First-principles data

tetragonal ordered PbSe0.5S0.5 (P4/mmm) by LDA -> excess enthalpy over a mechanical mixture of Fm-3m PbS and Fm-3m PbSe 12.93 meV/atom